Relaxed structures from a DFT study of Se on N's site at the threading screw (c-type) dislocation in GaN (P63mc)

They can include metastable forms and reference structures, such as a clean host or a free molecule. Learned potentials proposed many of the starting structures, and made any amorphous part.

The defect in the dipole's cell (Ga336N335Se, charge +1), relaxed in r2SCAN with forces of up to 0.17 eV/Å left:
672
Lattice="17.5781 -19.2567 2.5678 20.6375 19.2567 -2.5087 0 0 10.3674" pbc="T T T"
N 15.392 13.273 -1.445
N 20.152 10.534 -1.263
N 23.32 10.56 -1.307
N 24.898 13.337 -1.295
N 18.568 13.283 -1.226
N 21.731 13.315 -1.176
N 20.129 16.07 -0.969
N 23.297 16.093 -1
Ga 13.753 8.676 -0.949
Ga 26.508 8.761 -0.867
Ga 15.352 11.424 -0.843
Ga 15.348 5.934 -0.68
Ga 24.916 5.992 -0.661
Ga 16.946 8.683 -0.71
Ga 23.329 8.727 -0.666
Ga 24.922 11.489 -0.729
Ga 20.141 8.702 -0.613
Ga 18.547 11.431 -0.648
Ga 21.736 11.462 -0.609
Ga 16.955 14.163 -0.625
Ga 18.545 5.951 -0.525
Ga 21.734 5.971 -0.517
Ga 20.137 14.197 -0.483
Ga 23.324 14.222 -0.518
N 4.247 3.235 -0.253
Ga 16.957 3.204 -0.342
Ga 20.147 3.218 -0.288
Ga 23.326 3.24 -0.346
Ga 18.533 16.936 -0.271
Ga 21.713 16.959 -0.237
Ga 12.199 0.46 0.01
Ga 15.387 0.464 -0.019
Ga 18.569 0.467 -0.007
Ga 21.735 0.478 0.001
Ga 24.867 0.512 -0.022
N 7.494 3.221 0.049
N 9.263 0.387 0.227
Ga 2.636 2.284 0.233
N 32.885 3.331 0.168
Ga 5.828 2.281 0.348
Ga 23.382 -2.273 0.356
Ga 34.485 2.27 0.447
Ga 13.829 -2.278 0.478
N 9.052 5.933 0.484
Ga 26.556 -2.265 0.563
N 31.249 6.006 0.556
Ga 24.976 -5.039 0.748
N 10.62 8.678 0.666
N 8.948 -3.135 0.776
N 10.74 3.201 0.792
N 29.564 3.327 0.777
N 29.66 8.755 0.774
N 7.432 -5.91 0.925
Ga 12.248 -5.009 0.915
Ga 10.637 -2.235 0.936
Ga 9.05 2.378 0.861
Ga 31.29 2.596 0.941
Ga 7.394 5.02 0.861
N 12.224 5.926 0.948
Ga 32.928 5.13 0.951
N 28.043 6.018 0.984
N 13.796 8.67 1.006
Ga 28.148 -5.047 1.125
N 31.394 -3.197 1.052
Ga 8.985 7.759 1.128
N 26.476 8.756 1.087
N 15.397 11.404 1.109
Ga 10.655 -7.746 1.162
N 16.97 8.663 1.244
N 24.897 11.506 1.225
N 5.815 -3.158 1.312
N 15.376 5.902 1.276
N 24.905 5.957 1.293
N 20.147 8.687 1.34
N 23.316 8.719 1.287
N 18.568 11.427 1.304
N 21.731 11.472 1.344
N 17.005 14.15 1.327
Ga 29.742 -7.821 1.4
Ga 9.066 -4.97 1.369
N 34.556 -3.215 1.449
Ga 29.73 -2.27 1.427
N 13.803 3.125 1.421
N 26.506 3.175 1.358
Ga 10.584 5.01 1.373
Ga 29.689 5.138 1.413
N 18.558 5.918 1.429
N 21.736 5.938 1.437
N 23.311 14.254 1.436
Ga 7.477 -7.75 1.512
Ga 12.165 7.765 1.509
N 20.146 14.223 1.47
Ga 31.332 -5.074 1.61
N 28.278 0.364 1.636
N 16.977 3.155 1.615
N 23.34 3.179 1.611
Ga 28.104 7.853 1.586
Ga 13.76 10.505 1.605
N 7.163 -0.368 1.658
N 20.16 3.171 1.667
Ga 26.52 10.588 1.729
N 18.555 16.976 1.686
N 21.717 16.999 1.717
Ga 5.877 -5.022 1.785
N 1.033 -0.414 1.848
N 4.167 -0.391 1.801
Ga 13.754 5.013 1.847
Ga 26.525 5.063 1.843
Ga 15.351 7.762 1.812
Ga 15.378 13.214 1.783
Ga 7.4 -2.248 1.885
N 32.947 -0.445 1.871
N 36.1 -0.426 1.901
N 15.417 0.389 1.936
N 18.592 0.413 1.948
N 24.968 0.413 1.937
Ga 28.142 2.306 1.866
Ga 24.931 7.816 1.86
Ga 16.959 10.499 1.859
Ga 23.338 10.558 1.923
Ga 24.931 13.326 1.935
N 29.553 -0.336 1.966
N 12.253 0.283 1.965
N 21.776 0.421 1.957
Ga 12.232 2.212 2.04
Ga 18.551 7.774 1.978
Ga 21.744 7.794 1.995
Ga 20.154 10.523 1.969
Ga 18.57 13.238 2.007
Ga 32.933 -2.384 2.078
Ga 16.954 5.029 2.079
Ga 23.339 5.055 2.086
Ga 21.743 13.293 2.054
Ga 4.253 -2.278 2.183
N 20.213 -2.329 2.246
N 2.617 2.349 2.19
Ga 20.149 5.042 2.151
Ga 23.327 16.056 2.229
N 15.402 -16.024 2.342
N 18.611 -16.023 2.26
N 17.022 -2.337 2.27
N 23.412 -2.33 2.315
Ga 8.807 0.343 2.303
Ga 15.384 2.281 2.303
Ga 24.944 2.313 2.282
N 5.803 2.378 2.297
Ga 20.142 16.027 2.259
N 13.841 -2.361 2.429
Ga 18.567 2.293 2.384
Ga 21.755 2.303 2.386
N 34.444 2.342 2.406
N 17.01 -13.284 2.526
N 20.214 -13.288 2.513
N 18.621 -5.069 2.477
N 21.814 -5.07 2.514
N 26.639 -2.375 2.538
N 18.615 -10.547 2.612
N 17.023 -7.801 2.635
N 20.217 -7.81 2.608
N 15.426 -5.074 2.585
Ga 31.367 0.447 2.599
Ga 2.608 0.459 2.588
Ga 5.719 0.473 2.58
N 23.424 -13.302 2.682
N 13.835 -13.232 2.716
N 21.817 -10.555 2.675
N 15.425 -10.525 2.709
N 23.413 -7.816 2.733
N 25.005 -5.073 2.703
Ga 13.848 -0.459 2.745
Ga 17.008 -0.455 2.689
Ga 26.544 -0.464 2.697
Ga 20.182 -0.449 2.689
Ga 23.362 -0.442 2.713
Ga 34.538 0.437 2.666
Ga 37.676 0.446 2.668
Ga 17.027 -16.976 2.816
N 13.823 -7.801 2.811
N 8.966 2.268 2.818
N 7.421 5.052 2.814
N 25.014 -10.574 2.895
N 12.237 -5.082 2.867
N 10.681 -2.419 2.896
N 31.25 2.349 2.851
N 32.856 5.083 2.903
N 12.215 -10.511 2.951
N 26.594 -7.84 2.998
Ga 18.619 -3.2 2.968
Ga 21.8 -3.198 2.994
Ga 4.203 3.208 2.975
Ga 18.615 -14.222 3.072
Ga 21.795 -14.228 3.145
N 10.615 -7.755 3.119
N 28.181 -5.139 3.078
Ga 15.448 -3.205 3.064
Ga 24.985 -3.192 3.15
Ga 10.719 -0.533 3.1
N 9.031 7.751 3.085
Ga 15.437 -14.216 3.169
Ga 20.206 -11.469 3.241
Ga 17.035 -5.951 3.204
Ga 20.21 -5.955 3.171
Ga 17.027 -11.462 3.256
Ga 18.62 -8.71 3.258
Ga 21.797 -8.717 3.311
Ga 23.384 -5.96 3.285
N 9.013 -4.981 3.329
Ga 7.377 3.173 3.263
Ga 32.895 3.206 3.349
N 10.629 4.96 3.334
Ga 23.383 -11.483 3.39
Ga 13.855 -11.418 3.432
Ga 15.445 -8.695 3.359
N 29.786 -7.838 3.356
Ga 13.86 -5.958 3.392
Ga 12.306 -3.231 3.365
N 29.88 -2.612 3.357
N 29.65 5.043 3.366
Ga 24.967 -8.739 3.512
N 7.434 -7.74 3.469
N 12.207 7.735 3.466
N 28.073 7.814 3.539
Ga 12.248 -8.675 3.596
Ga 26.537 -6.001 3.56
N 31.418 -5.144 3.559
Ga 28.141 -3.32 3.617
N 13.796 10.504 3.562
Ga 10.661 -11.419 3.734
Ga 10.66 -5.915 3.738
N 5.845 -4.973 3.743
Ga 8.98 5.91 3.709
N 26.491 10.577 3.683
N 15.389 13.268 3.737
Ga 28.147 -8.744 3.832
N 7.429 -2.167 3.844
N 27.989 2.26 3.817
N 13.8 4.974 3.804
N 26.474 5.042 3.797
Ga 31.299 5.973 3.786
N 15.383 7.747 3.767
N 24.904 7.803 3.813
N 16.976 10.513 3.812
Ga 9.067 -8.667 3.926
Ga 29.608 -0.839 3.933
N 18.562 7.765 3.93
N 21.736 7.785 3.947
Ga 10.573 8.675 3.894
N 20.152 10.535 3.922
N 23.32 10.559 3.877
N 24.898 13.334 3.89
Ga 29.746 -6.013 3.971
Ga 9.082 -3.155 3.981
N 33.046 -2.448 3.997
N 12.244 2.171 3.984
Ga 10.565 3.127 3.985
Ga 29.663 3.202 3.976
N 16.974 5.001 4.033
N 23.316 5.034 4.038
Ga 29.705 8.743 4.001
N 18.562 13.286 3.961
N 21.728 13.317 4.008
N 4.255 -2.231 4.138
N 20.149 5.018 4.104
Ga 7.48 -5.915 4.154
N 24.889 2.279 4.233
Ga 12.156 5.915 4.177
Ga 28.104 5.993 4.202
Ga 13.753 8.674 4.235
N 20.116 16.078 4.214
N 23.291 16.094 4.185
Ga 31.381 -3.365 4.297
N 15.388 2.241 4.256
N 18.566 2.259 4.337
N 21.737 2.27 4.339
Ga 26.518 8.745 4.315
Ga 15.351 11.421 4.341
Ga 5.898 -3.17 4.538
N 31.33 -0.071 4.498
N 2.644 0.5 4.54
N 5.846 0.534 4.512
Ga 15.348 5.934 4.503
Ga 24.924 5.989 4.521
Ga 16.947 8.682 4.474
Ga 23.332 8.726 4.517
Ga 18.546 11.433 4.537
Ga 24.925 11.484 4.454
N 16.98 -0.493 4.643
N 20.16 -0.487 4.642
N 34.53 0.484 4.61
N 37.679 0.488 4.624
Ga 13.746 3.19 4.644
Ga 26.511 3.256 4.589
Ga 20.142 8.702 4.572
Ga 21.736 11.463 4.574
Ga 16.946 14.164 4.567
Ga 34.583 -3.338 4.699
N 13.778 -0.509 4.7
N 23.31 -0.486 4.665
N 26.376 -0.505 4.651
Ga 18.546 5.951 4.659
Ga 21.737 5.97 4.667
Ga 20.133 14.201 4.7
Ga 23.323 14.222 4.666
N 17.003 -16.921 4.776
Ga 27.986 0.506 4.809
Ga 16.957 3.204 4.842
Ga 23.329 3.239 4.837
N 18.602 -3.227 4.923
Ga 33.082 -0.719 4.869
Ga 7.505 -0.403 4.897
N 4.243 3.235 4.931
Ga 20.148 3.218 4.895
Ga 18.515 16.947 4.911
Ga 21.704 16.961 4.948
N 18.604 -14.178 5.027
N 15.396 -3.228 5.02
N 21.803 -3.231 4.95
Ga 4.259 -0.45 5.036
N 15.408 -14.182 5.125
N 21.799 -14.173 5.098
N 20.213 -5.969 5.125
N 25.005 -3.238 5.11
Ga 1.064 -0.467 5.08
Ga 36.109 -0.489 5.143
N 10.463 -0.405 5.081
N 17.008 -11.441 5.21
N 20.208 -11.443 5.193
N 18.612 -8.704 5.211
N 17.009 -5.962 5.158
N 23.414 -5.979 5.241
Ga 12.198 0.459 5.194
Ga 15.387 0.464 5.165
Ga 18.569 0.466 5.176
Ga 21.735 0.478 5.185
Ga 24.874 0.506 5.154
N 7.492 3.222 5.234
N 23.408 -11.461 5.344
N 15.41 -8.693 5.312
N 21.813 -8.714 5.264
N 13.8 -5.953 5.348
N 12.168 -3.199 5.328
N 32.822 3.292 5.314
N 13.811 -11.427 5.385
N 9.261 0.387 5.411
Ga 2.63 2.285 5.417
Ga 18.605 -16.052 5.489
N 25.008 -8.741 5.468
N 26.6 -5.998 5.519
Ga 17.011 -2.283 5.499
Ga 20.196 -2.282 5.475
Ga 23.376 -2.274 5.541
Ga 5.826 2.282 5.532
Ga 15.426 -16.06 5.573
N 12.204 -8.686 5.553
N 28.197 -3.248 5.58
Ga 34.448 2.26 5.633
Ga 20.198 -13.299 5.743
N 10.614 -11.446 5.692
N 10.593 -5.922 5.697
Ga 18.616 -5.033 5.708
Ga 21.797 -5.037 5.744
Ga 13.828 -2.279 5.662
Ga 26.542 -2.257 5.742
N 9.053 5.935 5.668
N 31.235 5.993 5.747
Ga 17.022 -13.298 5.756
Ga 18.614 -10.542 5.843
N 28.196 -8.752 5.79
Ga 20.208 -7.79 5.839
Ga 15.432 -5.03 5.817
N 10.622 8.684 5.85
Ga 13.853 -13.278 5.937
Ga 23.377 -13.312 5.909
Ga 21.795 -10.551 5.905
Ga 15.438 -10.529 5.94
N 9.024 -8.683 5.881
Ga 17.028 -7.782 5.867
N 29.788 -5.988 5.931
Ga 24.972 -5.04 5.931
N 29.517 3.289 5.917
Ga 13.841 -7.775 6.043
Ga 23.389 -7.801 5.963
N 8.947 -3.137 5.961
Ga 9.05 2.378 6.045
N 10.739 3.202 5.976
Ga 7.394 5.022 6.045
N 29.657 8.752 5.957
Ga 24.977 -10.575 6.125
N 7.432 -5.914 6.109
Ga 12.247 -5.011 6.099
Ga 10.635 -2.237 6.12
Ga 32.922 5.13 6.141
N 12.224 5.928 6.132
Ga 12.247 -10.521 6.178
Ga 26.559 -7.821 6.23
N 31.37 -3.217 6.228
N 28.031 6.013 6.153
N 13.796 8.676 6.19
Ga 10.654 -7.751 6.346
Ga 28.127 -5.074 6.313
Ga 31.281 2.752 6.296
Ga 8.987 7.762 6.312
N 26.474 8.754 6.268
N 15.394 11.42 6.294
Ga 31.147 0.252 6.387
N 16.969 8.67 6.427
N 24.896 11.505 6.407
N 5.813 -3.159 6.496
N 26.497 3.18 6.548
N 15.376 5.905 6.46
N 24.901 5.959 6.476
N 20.144 8.692 6.524
N 23.315 8.72 6.471
N 18.563 11.438 6.489
N 21.73 11.473 6.527
N 16.993 14.181 6.516
Ga 29.74 -7.826 6.584
Ga 9.065 -4.972 6.553
Ga 29.665 -2.396 6.584
N 13.803 3.126 6.604
Ga 10.584 5.011 6.556
Ga 29.665 5.127 6.598
N 18.556 5.921 6.613
N 21.733 5.94 6.621
N 23.311 14.253 6.619
Ga 7.478 -7.755 6.696
N 34.531 -3.215 6.652
Ga 12.166 7.768 6.693
N 20.146 14.223 6.652
Ga 31.331 -5.087 6.798
N 32.878 -0.461 6.849
N 7.16 -0.369 6.841
N 28.177 0.376 6.76
N 16.976 3.156 6.798
N 23.335 3.181 6.793
Ga 28.1 7.85 6.766
Ga 13.761 10.512 6.79
N 20.158 3.172 6.851
Ga 26.519 10.587 6.912
N 18.569 16.979 6.863
N 21.721 16.998 6.901
Ga 5.877 -5.024 6.969
N 1.01 -0.411 7.033
N 4.158 -0.39 6.985
N 29.434 -0.341 7.009
Ga 13.754 5.015 7.031
Ga 26.518 5.067 7.032
Ga 15.351 7.765 6.996
Ga 24.928 7.817 7.044
Ga 16.956 10.506 7.043
Ga 15.373 13.232 6.972
Ga 7.398 -2.249 7.069
N 36.026 -0.408 7.1
N 12.252 0.283 7.149
N 15.416 0.389 7.12
N 18.591 0.413 7.132
N 21.774 0.422 7.141
N 24.968 0.412 7.118
Ga 28.121 2.309 7.074
Ga 23.337 10.559 7.107
Ga 24.931 13.325 7.118
Ga 32.902 -2.344 7.244
Ga 12.231 2.213 7.223
Ga 18.549 7.777 7.161
Ga 21.742 7.796 7.178
Ga 20.15 10.529 7.152
Ga 18.562 13.254 7.19
Ga 21.742 13.293 7.237
Ga 16.953 5.03 7.263
Ga 20.147 5.043 7.335
Ga 23.336 5.057 7.269
N 18.601 -16.025 7.445
Ga 4.249 -2.279 7.366
N 20.213 -2.329 7.43
N 2.611 2.349 7.373
Ga 20.145 16.024 7.442
Ga 23.33 16.055 7.411
N 15.377 -16.032 7.534
N 17.022 -2.338 7.454
N 23.414 -2.33 7.5
Ga 8.804 0.342 7.487
Ga 15.383 2.282 7.486
Ga 24.934 2.313 7.463
N 5.8 2.377 7.481
N 13.841 -2.361 7.613
Ga 18.566 2.294 7.567
Ga 21.751 2.304 7.57
N 34.401 2.349 7.599
N 17.004 -13.287 7.71
N 20.212 -13.289 7.697
N 18.621 -5.07 7.661
N 21.815 -5.07 7.698
N 26.645 -2.354 7.725
N 18.613 -10.548 7.796
N 17.022 -7.804 7.819
N 20.218 -7.81 7.792
N 15.426 -5.075 7.769
Ga 37.639 0.448 7.846
Ga 2.596 0.459 7.77
Ga 5.714 0.472 7.763
N 23.424 -13.3 7.866
N 13.822 -13.246 7.891
N 21.817 -10.554 7.859
N 15.421 -10.531 7.891
N 23.415 -7.814 7.917
N 25.01 -5.068 7.886
Ga 13.848 -0.459 7.928
Ga 17.007 -0.455 7.873
Ga 26.532 -0.453 7.914
Ga 20.181 -0.449 7.873
Ga 23.36 -0.441 7.895
Ga 34.397 0.431 7.856
Ga 17.013 -16.977 8.001
N 13.821 -7.803 7.995
N 8.964 2.267 8.002
N 7.421 5.052 7.998
N 25.016 -10.569 8.08
N 12.209 -10.518 8.134
N 12.237 -5.083 8.05
N 10.681 -2.419 8.08
N 31.173 2.84 8.101
N 32.892 5.16 8.087
N 26.6 -7.826 8.185
Ga 15.448 -3.205 8.247
Ga 18.62 -3.201 8.152
Ga 21.802 -3.198 8.178
Ga 4.2 3.207 8.158
Ga 18.612 -14.223 8.256
Ga 21.794 -14.227 8.329
N 10.614 -7.757 8.302
N 28.194 -5.101 8.271
Ga 24.992 -3.188 8.332
Ga 10.718 -0.533 8.284
N 9.032 7.752 8.269
Ga 15.431 -14.22 8.354
Ga 17.025 -11.464 8.44
Ga 20.205 -11.47 8.424
Ga 18.62 -8.711 8.442
Ga 17.035 -5.952 8.387
Ga 20.211 -5.955 8.354
Ga 7.376 3.172 8.446
Ga 15.443 -8.697 8.541
Ga 21.798 -8.716 8.494
N 29.79 -7.823 8.54
Ga 23.388 -5.957 8.469
N 9.013 -4.982 8.513
Ga 12.306 -3.232 8.549
N 29.901 -2.529 8.523
N 10.629 4.96 8.518
N 29.602 5.145 8.547
Ga 23.384 -11.48 8.574
Ga 13.851 -11.422 8.613
Ga 13.86 -5.96 8.576
Ga 32.926 3.294 8.588
N 12.208 7.736 8.65
Ga 24.971 -8.733 8.697
N 7.434 -7.741 8.652
Ga 26.547 -5.984 8.748
N 31.42 -5.099 8.75
N 28.058 7.847 8.72
N 13.797 10.506 8.745
Ga 12.246 -8.678 8.78
Ga 28.166 -3.279 8.831
Ga 10.655 -11.422 8.921
Ga 10.659 -5.917 8.921
N 5.846 -4.974 8.926
Ga 29.593 -0.717 8.933
Ga 8.981 5.911 8.893
N 26.486 10.588 8.866
Ga 28.152 -8.736 9.016
N 7.43 -2.168 9.028
N 28.004 2.273 9.023
N 13.8 4.975 8.988
N 26.468 5.051 8.987
Ga 31.297 5.999 8.96
N 15.383 7.747 8.951
N 24.901 7.807 8.998
N 16.976 10.514 8.995
Ga 9.066 -8.668 9.11
N 18.562 7.766 9.113
N 21.734 7.785 9.13
Ga 10.574 8.678 9.077
Ga 29.754 -5.995 9.158
Ga 9.083 -3.156 9.165
N 33.032 -2.309 9.202
N 12.244 2.171 9.167
Ga 10.565 3.128 9.169
Ga 29.608 3.324 9.195
N 16.973 5.001 9.216
N 23.312 5.035 9.222
Ga 29.702 8.755 9.184
Ga 7.481 -5.916 9.337
N 4.257 -2.232 9.321
N 20.147 5.019 9.287
N 15.388 2.241 9.439
N 24.883 2.279 9.414
Ga 12.156 5.915 9.36
Ga 28.075 6.039 9.398
Ga 31.392 -3.307 9.486
N 18.565 2.259 9.521
N 21.735 2.27 9.523
Ga 5.899 -3.171 9.721
N 2.654 0.501 9.721
N 5.85 0.534 9.695
Se 31.339 0.67 9.706
N 16.981 -0.492 9.827
N 20.16 -0.487 9.826
N 23.31 -0.486 9.846
N 34.566 0.475 9.821
N 37.704 0.496 9.798
Ga 13.746 3.19 9.827
Ga 26.504 3.254 9.77
Ga 34.566 -3.29 9.864
N 13.779 -0.508 9.884
N 26.381 -0.491 9.874
N 16.991 -16.918 9.957
N 18.604 -3.226 10.106
N 21.807 -3.23 10.134
Ga 7.508 -0.403 10.08
Ga 28.018 0.475 10.052
N 18.605 -14.179 10.21
N 15.397 -3.227 10.203
Ga 4.264 -0.451 10.219
N 15.409 -14.179 10.308
N 21.799 -14.173 10.281
N 17.012 -5.958 10.341
N 20.215 -5.968 10.308
N 25.014 -3.236 10.292
Ga 33.098 -0.645 10.279
Ga 1.077 -0.467 10.259
Ga 36.147 -0.492 10.307
N 10.465 -0.404 10.264
N 17.011 -11.44 10.393
N 20.21 -11.443 10.377
N 18.614 -8.703 10.395
N 21.815 -8.713 10.448
N 23.418 -5.977 10.425
N 23.41 -11.46 10.527
N 15.415 -8.683 10.494
N 13.801 -5.949 10.531
N 12.169 -3.197 10.511
N 13.823 -11.399 10.565
Ga 18.598 -16.054 10.672
N 12.206 -8.676 10.735
N 25.013 -8.735 10.652
N 26.614 -5.983 10.704
Ga 17.012 -2.282 10.683
Ga 20.198 -2.281 10.658
Ga 15.412 -16.064 10.75
N 28.249 -3.201 10.78
Ga 17.025 -13.299 10.939
Ga 20.198 -13.3 10.927
N 10.615 -11.42 10.875
N 10.594 -5.918 10.88
Ga 18.618 -5.031 10.891
Ga 21.8 -5.036 10.927
Ga 18.617 -10.542 11.027
N 28.2 -8.748 10.973
Ga 20.21 -7.79 11.023
Ga 15.434 -5.028 11
Ga 23.378 -13.312 11.093
Ga 13.879 -13.24 11.13
Ga 21.796 -10.55 11.089
Ga 15.448 -10.515 11.124
N 9.023 -8.673 11.065
Ga 17.032 -7.777 11.05
Ga 23.391 -7.8 11.147
N 29.797 -5.981 11.113
Ga 13.843 -7.77 11.226
Ga 24.979 -10.572 11.308
Ga 12.252 -10.509 11.362
Ga 26.565 -7.812 11.412
